formula & case & functional & remark & C_Q(¹⁷O) [MHz] \\
\hline
amorphous InGaZnO$_4$ (a-InGaZnO$_4$) & O atom (bonded to 2 Ga and 1 Zn; 3.44 Å from the defect) at an O vacancy (charge +2; the missing O was bonded to 2 Ga and 1 Zn; nearest metals Ga at 2.3 Å, Zn at 2.6 Å, Ga at 3.0 Å, Ga at 3.4 Å and Zn at 3.4 Å) & HSE06 on r2SCAN geometries & such values missed their lab check; a learned potential made the glass & 6.24 \\